Computed values

bare (0001)-oriented cobalt surface, surface Co atom (bonded to 9 Co, and to C of the adsorbate; level with the adsorbate-free surface's top heavy atom) beside reacted PhSH (split into C6H5S (on Co) and H (on Co)), surface coverage 1.19 nm⁻² by r²SCAN+rVV10 (remark: other products may be lower) -> shortest bond length Co-Co 2.40 Å, longest bond length Co-Co 2.52 Å, bond length Co-C (to the adsorbate) 1.99 Å